Calculated properties

According to PBE+U, the ordered Hg$_{0.5}$Zn$_{0.5}$S(11-20) surface [R3m] (4.0 Å thin film) (remark: doubtful: it includes the strain energy of another functional's geometry) has a surface energy γ of 0.16 J/m^2.
According to PBEsol, the InO$_3$V(001) surface [Pnma] (10.4 Å thin film) has a surface energy γ of 0.91 J/m^2.
At the rigid-ion Morse (force field) level, the (100) surface of SnSiO4 [P-421m] (9.1 Å film) shows a surface energy γ of 1.50 J/m^2.
According to PBEsol, the ordered Mg$_{0.6}$Zn$_{0.4}$O(010) surface [Immm] (6.4 Å thin film) has a surface energy γ of 0.91 J/m^2.
At the PBEsol level, the (110) surface plane of halite (ClNa) (9.9 Å thin film) shows a surface energy γ of 0.36 J/m^2. Experimentally, ClNa (Fm-3m) has a surface energy of 0.3 J/m² (experimental).
At the PBEsol level, the PdPtSi$_2$(100) surface [Pmn2$_1$] (8.8 Å thin film) shows a surface energy γ of 1.68 J/m^2.
At the PBE+D3(BJ) level, the (100) surface of LaAgOS [P4/nmm] (12.3 Å film) (remark: doubtful: it includes the strain energy of another functional's geometry) shows a surface energy γ of 1.12 J/m^2.
According to SevenNet-0 (machine-learned potential), the Al$_4$O$_8$Si(001) surface [C2/m] (7.4 Å thin film) has a surface energy γ of 1.42 J/m^2.